First-principles data

formula, space group, system, theory, remark, result
BiGeTe, P4/nmm, "wavelength: 250, thickness: 10", "r²SCAN, for the best-conducting or the mean polarisation", above a zero of ε1 at 0.62 eV that is too damped to count, ħω_p of the lowest plasmon (most conductive polarisation or polarisation average) 16.07 eV
SrMg2Pd3, P6/mmm, -, DFT (r2SCAN), -, volume per atom 20 A^3/atom
LuLiC, Pnma, -, r²SCAN+D4, -, net magnetization 0.0 μB/atom
Ga25Na9N25, P3m1, -, DFT (PBEsol), -, net magnetization 0.0 μB/atom